DFT results

crystal	symmetry	case	functional	result
TiPtCu2	P2_1/m	-	DFT-r2SCAN	lattice parameter a 4.637 Å; cell length b 4.459 Å; cell parameter along the c axis 5.262 Å; ρ 11.30 g/cm^3; ⟨dNN⟩ 2.549 Å; conventional unit cell angle β 90.51 degrees
TiNb3CN3	R3m	-	DFT-r2SCAN	lattice parameter a 3.106 Å; cell parameter along the c axis 30.48 Å; ρ 7.445 g/cm^3; ⟨dNN⟩ 2.160 Å; shortest interatomic distance d_min 2.086 Å
Zr3NbCu2	P4/mmm	Sc substituting for Nb, 1 in 4	DFT-r2SCAN	lattice parameter a 3.211 Å; cell parameter along the c axis 10.81 Å; mean dopant–neighbour distance over the 14 closest atoms 3.180 Å; relative change in volume per atom 1.131 %
Ag3Br2Cl2	P-1	I-for-Br substitution, 1 out of 10	DFT-r2SCAN	lattice parameter a 4.048 Å; cell length b 6.579 Å; cell parameter along the c axis 6.769 Å; mean dopant–neighbour distance over the 4 closest atoms 2.883 Å; relative change in volume per atom 1.087 %